First-principles data

PBEsol gives trigonal La2PF2 (space group P-3m1) a B_0 of 89 GPa. r2SCAN+U predicts that Ca8Ni15O20(PO6)(O2)7 (space group Pm) has a B_0 of 91 GPa. r2SCAN predicts that orthorhombic HoIrGe (holmium iridium germanide) (space group Pnma) has a B_0 of 150 GPa. r2SCAN+rVV10 predicts that trigonal MnSb10Te7 (space group P-3m1) has a B_0 of 40 GPa.